DFT results

Within PBE0-D3(BJ)/SMD//B3LYP-D4, the aqueous cleavage of the Sc-N bond of ScCl2(H2O)-NHSc(OH)2(H2O) (a cluster model of ScN) by H3PO4 (3 further explicit waters, etchant at 1 mol/L, a path on which the metal first binds the new group) (remark: this method missed its lab check; the change with temperature is unreliable; rough, as its top isn't a saddle; the metal has fewer neighbors than in many solids, so may react far more easily than its film; the metal may hold too few waters; ωB97M-V's barriers on metals are below measured ones; forms with a further bridge, which can be much lower, were left out) is found to have a log10 of the Eyring rate per bond in s⁻¹ (80 °C, 1 mol/L of etchant) of 2.0 and a log10 of the Eyring rate per bond in s⁻¹ (160 °C, 1 mol/L of etchant) of 4.0.
Within ωB97X-D3(BJ), gaseous NbCl4(OtBu) (name: (tert-butoxo)tetrachloroniobium) is found to have a shortest Nb-Cl distance (center to ligand) of 2.296 Å, a longest Nb-Cl distance (center to ligand) of 2.339 Å, a Nb-O distance of 1.777 Å, a smallest Cl-Nb-Cl angle of 87 degrees, a largest Cl-Nb-Cl angle of 168 degrees and a smallest Cl-Nb-O angle of 95 degrees.